{"formula": "WCrTl3Cl9", "sg": "R3m", "xc": "r2SCAN", "average volume per atom [Å^3/atom]": 27}
{"formula": "CoNbB2", "sg": "Pnma", "xc": "r²SCAN+rVV10", "net magnetization [μ_B/atom]": 0.0}
{"formula": "FeSbO3", "sg": "Pcca", "xc": "a learned potential, on a structure that the potential relaxed and DFT didn't", "MLIP-relaxed volume (no DFT relaxation) [Å^3/atom]": 13.55, "E_f (MLIP energy and geometry, not DFT-relaxed) [eV per atom]": -1.557, "energy relative to competing phases from a machine-learning potential, on a geometry optimized with the potential but not with DFT [meV atom⁻¹]": 63}
{"formula": "Cu2F5", "sg": "C2/c", "xc": "r²SCAN+rVV10", "crystallographic density Dx [g/cm³]": 4.86, "cohesive energy (E_coh) [eV per atom]": 3.57}
{"formula": "hexagonal NiSe", "xc": "r²SCAN+rVV10", "crystallographic density Dx [g/cm³]": 7.19, "energy relative to the most stable decomposition products [meV atom⁻¹]": -17, "cohesive energy (E_coh) [eV per atom]": 4.17, "experimental value": "density 7.2 g/cm³ (hexagonal, 298 K); NiSe (phase not stated): cohesive energy 728 kJ/mol, or 3.77 eV per atom (heats of formation)"}
{"formula": "Sn5Rh3La2", "sg": "Ibam", "xc": "PBE", "E_form [eV per atom]": -0.7}
{"formula": "beta-FeSe", "sg": "P4/nmm", "xc": "r²SCAN+rVV10", "net magnetization [μ_B/atom]": 0.0}
{"formula": "SnCdFr2Po4", "sg": "I-42m", "xc": "r²SCAN+rVV10", "E_form [eV per atom]": -0.6}
{"formula": "Sr3PCl3", "sg": "Pm-3m", "xc": "GW (G0W0 from r²SCAN)", "calculated bandgap [eV]": 3.4}
{"formula": "EuLiF3", "sg": "R-3c", "xc": "r²SCAN+rVV10", "calculated bandgap [eV]": 1.4}
{"formula": "HgAg2O2", "sg": "C2/c", "xc": "r²SCAN+rVV10", "net magnetization [μ_B/atom]": 0.0}
{"formula": "YGd3SbAs3", "sg": "Pm-3m", "xc": "r2SCAN", "net magnetization [μ_B/atom]": 0.0}
{"formula": "Cs3BO3", "sg": "P63/m", "xc": "PBE", "calculated minimum direct energy gap [eV]": 0.79}
{"formula": "AuBiSeCl2", "sg": "Cmcm", "xc": "HSE06", "calculated minimum direct energy gap [eV]": 2.22}
{"formula": "NaCuCl2", "sg": "I-42d", "xc": "PBE", "calculated bandgap [eV]": 1.4}
{"formula": "BiPbTlF6", "sg": "Imm2", "xc": "r2SCAN", "E_form [eV per atom]": -2.4}